Formula & Space group & Theory & Result \\
\hline
BaTiO3 & C2/c & r²SCAN + spin-orbit coupling & valence spin splitting 0.00 meV; valence spin splitting coefficient α 0.00 eV Å; conduction spin splitting 0.00 meV; conduction spin splitting coefficient α 0.00 eV Å \\
SrPbGeS4 & P21/m & r²SCAN+rVV10 shifted to the HSE06 gap & theoretical onset above band gap 0.47 eV; onset of direct absorption at 10 per μm 3.51 eV; direct absorption at 589 nm 0.00 per μm; efficiency of an ideal solar cell 0.5 μm thick by direct absorption 4.8 % \\
Cs2Pu3O8(TeO3)2 & P-1 & r²SCAN+U & mean Bader basin volume (Cs) 37.0 Å³; mean Bader basin volume (Pu) 14.1 Å³; mean Bader basin volume (Te) 23.7 Å³; mean Bader basin volume (O) 16.4 Å³ \\
Gd2Ru2Ir3B4 & Fmmm & r²SCAN & plasma frequency 2.97 eV; rms Fermi velocity 3.09 ×10⁵ m/s; resistivity times mean free path 19.9 ×10⁻¹⁶ Ω m²; lowest plasma frequency 2.82 eV; highest plasma frequency 3.21 eV; resistivity times mean free path along best axis 19.5 ×10⁻¹⁶ Ω m² \\
RhTeS & P213 & HSE06 & theoretical band gap 0.00 eV \\
Rh6CuIn5 & Cmmm & r²SCAN & colour CIELAB (L*) 78; colour CIELAB (a*) 0.00; colour CIELAB (b*) 5; colour CIELAB (C*) 5 \\
K2TlScBr6 & R3 & r²SCAN+rVV10 shifted to the HSE06 gap & refractive index at 589 nm (across c) 1.90; refractive index at 589 nm (along c) 1.88 \\
MgAlGe & Pnma & r²SCAN & colour CIELAB (L*) 81; colour CIELAB (a*) -1; colour CIELAB (b*) -6; colour CIELAB (C*) 6 \\
BaCuSb2 & Cmcm & r²SCAN+rVV10 & quadrupole coupling size (Cu) 5.47 MHz; highest NQR line (Cu) 2.83 MHz \\
Sc2MgZr & R3m & r²SCAN & volume 24.1 Å³/atom \\
Rb2As2P & Fmmm & r²SCAN+rVV10 & volume 33.5 Å³/atom \\
MgPtPuO6 & P-31c & HSE06 & theoretical band gap 2.32 eV \\
TiV2Mo3B4 & Amm2 & r²SCAN & plasma frequency 3.23 eV; rms Fermi velocity 3.91 ×10⁵ m/s; resistivity times mean free path 19.4 ×10⁻¹⁶ Ω m²; lowest plasma frequency 3.09 eV; highest plasma frequency 3.36 eV; resistivity times mean free path along best axis 17.2 ×10⁻¹⁶ Ω m² \\
AgGa3Al2 & C2/m & r²SCAN & mean Bader charge (Ag) -0.42 e; mean Bader charge (Ga) -0.14 e; mean Bader charge (Al) 0.43 e \\
CaLaAuSi3 & Fmmm & r²SCAN & colour CIELAB (L*) 73; colour CIELAB (a*) -3; colour CIELAB (b*) 2; colour CIELAB (C*) 4 \\
ScZrRhIr & F-43m & r²SCAN & wavelength (dip in reflectance) 460 nm; reflectance (dip in reflectance) 34 % \\